{"formula": "Si(100)-(2×1):Br with one Br per dimer atom", "case": "etch step (*Si)2SiBr2 + HCl(g) → (*Si)SiBr2Cl + *SiH (HCl breaking the Si-Si back bond; once the site has reacted with 1 Br2), cell area 1.18 nm²", "xc": "transition-state theory on HSE06-D3(BJ)//r²SCAN+rVV10", "remark": "r2SCAN+rVV10 missed its lab check on barriers; a barrierless path may exist; a lower path may exist; includes the strain of a crowded layer; one ligand starts as a bridge to another atom", "log10 of the reaction rate per free site in s⁻¹ from the gas phase at 1 Torr and 25 °C": -29.5, "log10 of the reaction rate per free site in s⁻¹ from the gas phase at 1 Torr and 250 °C": -15.9, "log10 of the reaction rate per free site in s⁻¹ from the gas phase at 1 Torr and 600 °C": -8.5, "common logarithm of the rate coefficient in s⁻¹ for crossing the barrier from the adsorbed state at 25 °C": -23.7, "common logarithm of the rate coefficient in s⁻¹ for crossing the barrier from the adsorbed state at 250 °C": -8.8}
{"formula": "α-cristobalite SiO₂(101) surface with 4.9 single silanols/nm²", "case": "etch step (*CH2)SiF3 + H2O(g) → *CH3 + SiF3(OH)(g) (H2O breaking the last Si-C back bond), cell area 1.63 nm²", "xc": "transition-state theory on HSE06-D3(BJ)//r²SCAN+rVV10 with a ωB97M-V cluster correction", "remark": "r2SCAN+rVV10 missed its lab check on barriers", "log10 of the reaction rate per free site in s⁻¹ from the gas phase at 1 Torr and 25 °C": -24.5, "log10 of the reaction rate per free site in s⁻¹ from the gas phase at 1 Torr and 250 °C": -13.4, "log10 of the reaction rate per free site in s⁻¹ from the gas phase at 1 Torr and 600 °C": -7.4, "common logarithm of the rate coefficient in s⁻¹ for crossing the barrier from the adsorbed state at 25 °C": -23.1, "common logarithm of the rate coefficient in s⁻¹ for crossing the barrier from the adsorbed state at 250 °C": -8.4, "common logarithm of the rate coefficient in s⁻¹ for crossing the barrier from the adsorbed state at 600 °C": -0.7}